compound	case	functional	remark	result
Ir(100) surface carrying 3.4 adsorbed nitrogen atoms per nm², with no termination before adsorption	reaction 1/2 N2(g) → N(surface), A = 1.18 nm² per surface cell	rev-vdW-DF2//r2SCAN+rVV10	r2SCAN+rVV10 missed its lab check; a rebuilt layer, which a real surface needn't reach	mean reaction energy (from zero up to this coverage) -0.28 eV; mean reaction energy (from 0.9 per nm² up to this coverage) -0.30 eV
initially unpassivated, dimerized silicon (100) in the buckled p(2×2) structure, after adsorbing 1.7 nitrogen atoms per nm²	reaction NH3(g) → N(surface) + 3/2 H2(g), A = 1.18 nm² per surface cell	RPBE//r2SCAN+rVV10	r2SCAN+rVV10 missed its lab check on metals; a rebuilt layer, which a real surface needn't reach	mean reaction energy (from zero up to this coverage) 0.11 eV
restructured fluorinated hexagonal-La2O3(0001) slab with F, after exchanging 0.8 O per nm² for 2 F each	reaction O(surface) + 2 HF(g) → 2 F(surface) + H2O(g), A = 1.20 nm² per surface cell	rev-vdW-DF2//r2SCAN+rVV10	not checked against measurements	mean reaction energy (from zero up to this coverage) -1.62 eV
initially bare InP(110), after adsorbing 12.2 O per nm²	reaction H2O(g) → O(surface) + H2(g), 1.47 nm² cell	RPBE//r2SCAN+rVV10	r2SCAN+rVV10 missed its lab check on metals; a rebuilt layer, which a real surface needn't reach	mean reaction energy (from zero up to this coverage) -0.24 eV
β-Si3N4(10-10) with surface densities of 4.5 nm⁻² NH2 and 4.5 nm⁻² NH, following replacement of 1.5 nm⁻² NH2 with Br	reaction NH2(surface) + 1/2 Br2(g) → Br(surface) + 1/2 N2(g) + H2(g), A = 1.32 nm² per surface cell	HSE06//r2SCAN+rVV10	not checked against measurements	mean reaction energy (from zero up to this coverage) 0.42 eV
germanium (111), monolayer hydrogen-terminated (one H per top Ge atom), after 2.4 H per nm² are replaced by chlorine	reaction H(surface) + 1/2 Cl2(g) → Cl(surface) + 1/2 H2(g), A = 1.25 nm² per surface cell	HSE06//r2SCAN+rVV10	r2SCAN+rVV10 missed its lab check on metals	mean reaction energy (from zero up to this coverage) -1.51 eV
(001) surface of monoclinic WO3, bare at first, then loaded with 2.8 HBr per nm²	reaction HBr(g) → HBr(surface, split or whole), A = 1.08 nm² per surface cell	r2SCAN+rVV10	not checked against measurements	mean reaction energy (from zero up to this coverage) -0.99 eV; mean reaction energy (from 1.8 per nm² up to this coverage) -1.01 eV
Rh(111) surface carrying 16.1 adsorbed fluorine atoms per nm², with no termination before adsorption	reaction F(g) → F(surface), A = 0.75 nm² per surface cell	r2SCAN+rVV10	this method missed its lab check; a rebuilt layer, which a real surface needn't reach; r2SCAN+rVV10's magnetism here may be an artefact	mean reaction energy (from zero up to this coverage) -3.32 eV